{"formula": "hafnium zirconate (HfZrO4)", "sg": "P2_1/m", "xc": "PBE", "remark": "without LO-TO splitting", "highest zone-center phonon [cm⁻¹]": 668}
{"formula": "BaPbZr2O6", "sg": "I-42m", "xc": "MACE-MPA-0 (machine-learned potential)", "remark": "without LO-TO splitting", "highest zone-center phonon [cm⁻¹]": 743}
{"formula": "ThGa2", "sg": "P6/mmm", "case": "-1.5% biaxial strain in the (0001) plane", "xc": "PET-OMat-S (machine-learned potential)", "remark": "without LO-TO splitting", "highest zone-center phonon [cm⁻¹]": 273}
{"formula": "GeSSe", "case": "sheet, -1.2% uniaxial strain in its plane, at right angles to a shortest lattice vector", "xc": "LDA", "remark": "without LO-TO splitting", "highest zone-center phonon [cm⁻¹]": 371}
{"formula": "Ta2MoHg", "sg": "Fm-3m", "xc": "PET-OMAD-S (machine-learned potential)", "remark": "without LO-TO splitting", "highest zone-center phonon [cm⁻¹]": 178}
{"formula": "LaMn2Ag3", "sg": "P6/mmm", "xc": "MACE-MPA-0 (machine-learned potential)", "remark": "without LO-TO splitting", "highest zone-center phonon [cm⁻¹]": 214}
{"formula": "L12 TaRh3", "sg": "Pm-3m", "xc": "r2SCAN", "remark": "without LO-TO splitting", "highest zone-center phonon [cm⁻¹]": 228}
{"formula": "InGaS2", "sg": "P-6m2", "xc": "MACE-MPA-0+D3(BJ) (machine-learned potential)", "remark": "without LO-TO splitting", "highest zone-center phonon [cm⁻¹]": 329}
{"formula": "MgZnO2", "sg": "P3m1", "xc": "MACE-MPA-0 (machine-learned potential)", "remark": "without LO-TO splitting", "highest zone-center phonon [cm⁻¹]": 507}
{"formula": "SrCaCr2O4", "sg": "I4/mmm", "xc": "SevenNet-0 (machine-learned potential)", "remark": "not the ground state; without LO-TO splitting", "highest zone-center phonon [cm⁻¹]": 524}
{"formula": "Ca2ZrRuO6", "sg": "C2/m", "xc": "SevenNet-0 (machine-learned potential)", "remark": "without LO-TO splitting", "highest zone-center phonon [cm⁻¹]": 721}
{"formula": "Hf2ZrSe6", "sg": "P-31m", "xc": "r²SCAN+rVV10", "remark": "without LO-TO splitting", "highest zone-center phonon [cm⁻¹]": 234}
{"formula": "Pd3AgCuIn", "sg": "P3m1", "xc": "MACE-MPA-0 (machine-learned potential)", "remark": "without LO-TO splitting", "highest zone-center phonon [cm⁻¹]": 181}
{"formula": "Ba2ZrHfO6", "sg": "P4/mmm", "xc": "PBE", "remark": "without LO-TO splitting", "highest zone-center phonon [cm⁻¹]": 750}
{"formula": "PbGeO2", "sg": "Cmc21", "xc": "MACE-MPA-0 (machine-learned potential)", "remark": "without LO-TO splitting", "highest zone-center phonon [cm⁻¹]": 526}
{"formula": "Cd3ZnS4", "sg": "P3m1", "case": "constrained to the Cd3ZnSe4 lattice", "xc": "rev-vdW-DF2", "remark": "without LO-TO splitting", "highest zone-center phonon [cm⁻¹]": 270}